{"compound": "the reaction CH3NH* → CH3N* + H* on Co(0001)", "method": "harmonic transition-state theory on optB88-vdW//rev-vdW-DF2", "remark": "the same calculation in rev-vdW-DF2 missed its lab check on barriers", "decadic logarithm of the forward rate coefficient in s⁻¹ at 200 °C": 8.3, "decadic logarithm of the forward rate coefficient in s⁻¹ at 300 °C": 9.2, "decadic logarithm of the forward rate coefficient in s⁻¹ at 400 °C": 9.8, "log10 of the site-normalized backward rate constant in s⁻¹ at unit coverages, 300 °C": 2.9}
{"compound": "alpha-arsenic tritelluride", "system": "ruthenium on the arsenic site, 4i site, CN = 6 (Te), mean d = 2.87 Å", "method": "r2SCAN+rVV10", "remark": "the spin is unsure", "number of unpaired electrons (q = 0)": 1, "number of unpaired electrons (q = -1)": 0.0, "Ru local moment for q = 0 (PAW sphere) [μ_B]": 0.53}
{"compound": "bare monoclinic HfO2(-111)", "system": "Cl atom (bonded to Si; Cl-Si 2.12 Å) of intact adsorbed SiCl4, coverage 0.76 per nm²", "method": "HSE06 ΔSCF on r2SCAN+rVV10 geometries", "remark": "not checked against measurements; at best metastable, as a reacted form is lower", "Cl 2p3/2 core-level shift with respect to Si-bound Cl in gaseous SiCl₄ [eV]": -2.94}
{"compound": "TiAl (titanium aluminide)", "space_group": "P4/mmm, no. 123", "system": "N bound to the Ti vacancy, N coordinated by 2 Al and 3 Ti", "method": "r²SCAN", "remark": "run without spin, though r2SCAN would give the crystal moments", "Bader charge on N [e]": -2.14, "N Bader volume [Å³]": 14.7}